Calculations on Zr3SnO8 in Pmmm with HSE yield a formation enthalpy of -3.08 eV atom⁻¹.
With r²SCAN+U, harmonic, we obtain for lithium metatitanate (Li2TiO3) in Immm a minimum Γ-point optical phonon frequency using r2SCAN with a Hubbard U correction (imaginary modes negative) of -142 cm⁻¹, a highest zone-centre mode frequency from r²SCAN+U, neglecting LO–TO splitting of 633 cm⁻¹, a lowest vibrational frequency among modes that double the unit cell (r2SCAN with Hubbard U, negative for an unstable mode) of -135 cm⁻¹, an imaginary soft-mode frequency from r2SCAN with a Hubbard U correction (most negative value, 0 if none) of -142 cm⁻¹ and a highest lattice vibrational frequency from r2SCAN with a Hubbard U correction of 838 cm⁻¹.
Calculations on cesium hexaiodostannate (Cs2SnI6) in Fm-3m (carriers: holes) with HSE yield a hole mass mh along the lowest-mass direction with the HSE06 hybrid functional of 0.92 m₀, a largest eigenvalue of the HSE06 hole effective mass tensor of 0.92 m₀, a HSE06 hole DOS mass of 1.32 m₀, an assured m*_DOS,h (HSE06) of 1.32 m₀, a hole Fermi surface complexity factor (HSE06) of 1.7 and an assured valence-band Fermi surface complexity factor Nv*K* from HSE06 of 1.7.
With r²SCAN+U, we obtain for Li3UF6 in C2/m a modulus of rigidity of 34 GPa and a Young's modulus (Y) of 89 GPa.
With HSE, we obtain for perovskite barium hafnium sulfide a theoretical electronic band gap of 2.04 eV.
Calculations on Cr3Al2Ge4(001) in Pmmn with r²SCAN yield a γ_surf of 1.16 J m-2.
Calculations on CdHf3N4 in Pm-3m with r²SCAN yield a formation enthalpy of -1.34 eV atom⁻¹.
With r²SCAN, we obtain for Mg5In in Cmcm an energy width of the hyperbolic regime of 0.00 eV, a CIE 1976 a,b chroma of 0.0, a CIELAB L* of 96, a colour coordinate a* of 0.00, a CIE 1976 colour parameter b* of 0.0 and a minimum principal-axis plasma energy ħω_p,min of 6.11 eV.
Calculations on tin arsenide (SnAs) in C2/m with HSE yield an atomic volume of 28.9 Å³ per atom.
Calculations on Y4P2S in R-3m with r²SCAN yield a formation enthalpy of -1.74 eV atom⁻¹.
Calculations on ordered W0.5Mo0.5S4 in Amm2 with vdW-DF-cx yield a magnetic moment of 0.00 μB/atom.
Calculations on CsInAs4 in C2 with HSE yield a theoretical electronic band gap of 1.71 eV.
With r²SCAN, we obtain for La3MgSb5 in P63/mcm a modulus of rigidity of 20 GPa and a Young's modulus (Y) of 53 GPa.
Calculations on lead telluride (PbTe) in P63/mmc (temperature: 300, bands: hse06, carriers: holes, doping: 19) with strained cells' stresses (r²SCAN+rVV10) yield a longitudinal modulus used as AMSET input of 77 GPa.
With r²SCAN, we obtain for the (107) surface of Re4Al3 in I4/mmm a γ_surf of 1.99 J m-2.
Calculations on V5P9 in Cm with r²SCAN yield a magnetic moment of 0.00 μB/atom.
Calculations on K2Ba3Ta2W2O15 in P-3m1 with r²SCAN yield a mass per unit volume of 7.08 g/cm^3, an energy relative to competing phases of 18 meV per atom and an E_coh of 6.34 eV atom⁻¹.
With r²SCAN, we obtain for iron tetraboride (FeB4) in Pnnm (remark: the magnetic order is undecided) a magnetic moment of 0.04 μB/atom.
With r²SCAN+rVV10, we obtain for BaGe2Te5 in P1 a theoretical Eg^dir of 0.96 eV.
Calculations on BePtS2 in P-4m2 with r²SCAN yield a formation enthalpy of -0.86 eV atom⁻¹.
Calculations on LiB4 in Immm with r²SCAN yield an energy width of the hyperbolic regime of 1.36 eV, a CIE 1976 a,b chroma of 1, a CIELAB L* of 79, a colour coordinate a* of 1, a CIE 1976 colour parameter b* of 0.0 and a minimum principal-axis plasma energy ħω_p,min of 5.01 eV.
Calculations on Cs2PbCl2F2 in I4/mmm with r²SCAN+rVV10 yield a theoretical electronic band gap of 3.69 eV.
With r²SCAN+rVV10, we obtain for GaSiAsSe in P63mc a mass per unit volume of 4.40 g/cm^3, an energy relative to competing phases of 33 meV per atom and an E_coh of 3.78 eV atom⁻¹.
Calculations on wolframite-type scandium tantalate with r²SCAN yield a mass per unit volume of 6.89 g/cm^3, an energy relative to competing phases of -71 meV per atom and an E_coh of 7.37 eV atom⁻¹.
Calculations on Sm2O3 in C2/m with r²SCAN (remark: 4f moments left out) yield a magnetic moment of 0.00 μB/atom.
Calculations on La2B8O15 in P2/c with r²SCAN yield an ε∞ of 3.41, a wavenumber of the lowest optical phonon at the Γ point of 79 cm⁻¹ and a frequency of the highest optical mode at the Γ point (LO–TO splitting included) of 1345 cm⁻¹.
Calculations on CdAl3Sb4 in I-42m with r²SCAN, from the Fermi surface yield a directionally averaged Drude plasma energy of 2.99 eV.
With r²SCAN, we obtain for LuNiC2 in Cm a mass per unit volume of 9.38 g/cm^3, an energy relative to competing phases of -44 meV per atom, an E_coh of 6.47 eV atom⁻¹ and a density of states at the Fermi energy of 0.12 per eV per atom.
With r²SCAN, we obtain for LiVRuSi in P4/nmm an incompressibility of 78 GPa.
Calculations on Lu4Pt3N4 in P-43m with r²SCAN+rVV10 yield a magnetic moment of 0.00 μB/atom.
Calculations on monoclinic double perovskite Sr2DyTaO6 with r²SCAN yield a modulus of rigidity of 81 GPa and a Young's modulus (Y) of 206 GPa.
Calculations on Cs4CdBi2 in R-3m (temperature: 300) with Boltzmann equation in PET-MAD, on a structure that the potential relaxed and DFT didn't yield a relative coherence contribution to the lattice thermal conductivity at room temperature (BTE, machine-learned potential) of 22.50 %, a Γ_4ph/Γ_total of heat-carrying modes (300 K, BTE, ML potential) of 38.5 %, a κ-weighted median phonon MFP (MLIP, BTE, 300 K) of 5.2 nm, a κph(300 K) along a from Boltzmann transport with a machine-learned force field of 0.26 W/mK, a MLIP-BTE κl ∥ b at room temperature of 0.26 W/mK and a lattice thermal conductivity along the c axis at room temperature (BTE, MLIP) of 0.22 W/mK.